DFT-r2SCAN predicts that KTaO₃ (Pm3̄m, cubic) (Pm-3m perovskite, shear plane (001), shear direction [110], all other stresses zero) (remark: past the first instability in r2SCAN) has a d(K–O) of the most stretched bond at shear strain γ = 49% of 3.511 Å.